DFT results

We ran r²SCAN+rVV10 on H2 adsorbed on amorphous HfO2 with 6.7 OH per square nanometre, following O-H* + MoO2Br2 → O-MoO2Br* + HBr (supercell area of 1.19 nm²) (remark: not checked against measurements; one patch of a glass that a learned potential made) and found that its molecular ΔE_ads (negative for binding) is -0.13 eV.

We ran optB88-vdW//r²SCAN+rVV10 on RuO4 adsorbed on a full inhibitor layer of octylphosphonic acid (bound by OctPO3H2 → PC8H18O3* + ½ H2; 5.4 per nm²) on clean Cu(111) (supercell area of 1.48 nm²) (remark: not checked against measurements) and found that its molecular ΔE_ads (negative for binding) is -0.44 eV.